Q: What does scalar-relativistic r²SCAN give for a two-atom system of uncharged Cd and Pt in free space (energies in the center-of-mass system, classical scattering by the repulsive branch of the lowest state identified) (remark: not checked against measurements)?
A: The momentum-transfer cross section (at 100 eV) is 5.55 Å², the momentum-transfer cross section (at 300 eV) is 3.65 Å², the momentum-transfer cross section (at 1000 eV) is 2.11 Å² and the momentum-transfer cross section (at 3000 eV) is 1.19 Å².

Task: estimate the ωB97X-D3(BJ) result for gaseous Y(SMe)3⁻ (doublet, anion of: tris(methanethiolato)yttrium).
Answer: zero-point energy 3.159 eV

Task: estimate the r²SCAN on HSE06 geometries result for a Zn-site vacancy in zinc(II) oxide (charge +1, spin 3/2, about C3v symmetry, nucleus: Zn with 4 O at 1.96 to 1.98 Å, 4.84 Å from the atom with the most spin, mean of 6 alike) (remark: the isotropic part lacks core polarization).
Answer: isotropic ⁶⁷Zn hyperfine coupling a -1.36 MHz and axial ⁶⁷Zn hyperfine coupling b (A∥ = a + 2b) 0.11 MHz

Task: estimate the r²SCAN result for an O atom (bonded to 4 Zn; 3.39 Å from the defect) at an O vacancy holding one H (charge +1; as H on metal; the missing O was bonded to 2 In and 2 Zn; nearest metals Zn at 2.0 Å, In at 2.3 Å, Zn at 2.4 Å, In at 2.5 Å and Zn at 2.9 Å) in amorphous In-Ga-Zn-O (In:Ga:Zn = 5:1:6) (remark: not checked against measurements; a learned potential made the glass; without the cell's charged background, about 0.2 eV higher per unit of positive charge; with the core hole its sign may differ).
Answer: initial-state O 1s binding-energy shift (relative to its element's mean in the defect-free film) 0.12 eV and initial-state O 1s binding-energy shift (relative to the same atom without the defect) 0.26 eV